r²SCAN run on MgO₄RbV (Pnma) finished: mean atomic volume = 18.4 Å³/atom
r²SCAN run on Sc4Bi2O (I4/mmm) finished: elastic shear modulus = 40 GPa, Young's modulus E = 102 GPa
r²SCAN run on inverse perovskite GeOSr₃ (Pnma) finished: bulk modulus K = 49 GPa
HSE run on GdLuO₄Rb₂ (P2/m) finished: calculated energy band gap = 4.88 eV
r²SCAN run on Na2P (P-6m2), (0001) surface finished: r2SCAN molecular adsorption energy of H₂O = -0.90 eV
r²SCAN run on Cu9Pb2Sn8 (P-3m1) finished: mass per unit volume = 8.57 g/cm³, energy relative to competing phases = 41 meV atom⁻¹, crystal binding energy relative to isolated atoms = 3.47 eV atom⁻¹, DOS(EF) = 0.32 per eV per atom
r2SCAN+U run on Ca₃MnNiO₆ (11-20) (R-3c) (remark: with the H2O split) finished: ΔE_ads(H₂O) at a metal/metalloid cation site = -1.73 eV, E_ads(CO) − E_ads(H₂O) on a metal or metalloid ion = 1.26 eV
r²SCAN run on Ga₄Mg₃Pt₁₇ (118) (I4/mmm) finished: surface energy γ = 1.57 J m-2
r²SCAN run on Mg₃O₄Zn (Pmn2₁) finished: mass per unit volume = 3.56 g/cm³, energy relative to competing phases = 82 meV atom⁻¹, crystal binding energy relative to isolated atoms = 4.80 eV atom⁻¹
r²SCAN run on LaNO₄ (Pcca) finished: net magnetic moment μ = 0.00 μB per atom
HSE run on Ag₃Al₄CuS₁₆Si₄ (P-4) finished: net magnetic moment μ = 0.00 μB per atom
r²SCAN run on ScTi6Ru7 (R-3), (07-72) surface finished: surface energy γ = 2.87 J m-2
HSE run on Cd₂SeTe (Pmc2₁) finished: calculated energy band gap = 1.39 eV
HSE run on Sr3Ge7Si5O27 (P1) finished: E_form = -2.32 eV atom⁻¹
r²SCAN run on LiCr4N5 (P-1) finished: mass per unit volume = 5.52 g/cm³, energy relative to competing phases = 53 meV atom⁻¹, crystal binding energy relative to isolated atoms = 4.70 eV atom⁻¹, DOS(EF) = 0.48 per eV per atom
r2SCAN+rVV10 run on BeHgTe₄Zn₂ (103) (I-42m) finished: surface energy γ = 0.54 J m-2